DFT results

## ordered In₀.₅Al₀.₂₅Ga₀.₂₅P₀.₅As₀.₅ (C2, no. 5)
HSE06@PBE results
calculated band gap Eg: 1.6 eV

## B19 MoIr (100) (Pmma, no. 51), 6.7-Å-thick slab
PBE results
DOS near EF (about ±0.2 eV): 1.150 states/eV per atom

## BiSbSe3 (R3m), sheet, 2 layers
LDA results
IP: 5.5 eV

## ordered Mg₀.₅Zn₀.₅Cl₂ (Pc, no. 7)
SevenNet-l3i5 (machine-learned potential) results
G_Hill: 3.69 GPa
polycrystalline Young's modulus (Hill): 8.78 GPa
maximum zone-centre vibrational frequency of the computational cell: 351.8 1/cm
excess enthalpy over a mechanical mixture of Pna21 ZnCl₂ and Pna21 MgCl₂: 3.493 meV/atom
VRH Poisson's ratio: 0.189
longitudinal wave velocity of the polycrystalline aggregate: 2.174 km s⁻¹

## ordered Ta₀.₅Nb₀.₅Al₃ (C2/m, no. 12)
PBEsol results
average volume per atom: 16 A^3/atom

## ordered Ga₀.₅Al₀.₅Sb (Cm, no. 8)
PET-OMAD-S (machine-learned potential) results
ΔHf: -0.1 eV atom⁻¹

## AlN (001) (Fm-3m, no. 225), 14.2-Å-thick slab
r²SCAN+rVV10 results
IP: 4.9 eV
experiment: AlN (P63mc): ionisation energy 9.5 eV (air-exposed epitaxial film, unchanged after sputter and anneal, synchrotron ARUPS)

## InFe₃O₆ (R3, no. 146), point defect Mn_Fe (site 3 of 3), 1 of 12 replaced
PBEsol results
remark: doubtful
calculated largest spacing between adjacent energy levels near the Fermi level: 0.435 eV
calculated energy gap between occupied and unoccupied states: 0.000 eV